CuAlS2 (P63/mmc), +1.2% [11-20] uniaxial strain; r²SCAN+D3(BJ)-ATM; min. optical phonon freq. at Γ (imag. as negative) 22.88 cm-1; mean electronic dielectric constant ε∞ 6.275; isotropically averaged refractive index n(λ → ∞) 2.505 [experimental value: unstrained CuAlS2 (chalcopyrite, I-42d): refractive index = 2.4]
Cd3HgS4 (P3m1); DFT (PBEsol); min. optical phonon freq. at Γ (imag. as negative) 26.08 cm-1; average κL at 300 K 3.680 W/m·K; κL perpendicular to c at 300 K 4.337 W/m·K; c-axis component of the lattice thermal conductivity tensor at 300 K 2.367 W/m·K; average κL at 300 K (isotopically pure) 3.782 W/m·K
In4GaAs5 (I-4), in the In4GaP5 lattice; PET-MAD-S 1.6 (machine-learned potential); min. optical phonon freq. at Γ (imag. as negative) 58.46 cm-1
KNaCu2Se2 (P-3m1), -3% biaxial strain in the (0001) plane, other dimensions held; DFT (PBEsol); min. optical phonon freq. at Γ (imag. as negative) 53.45 cm-1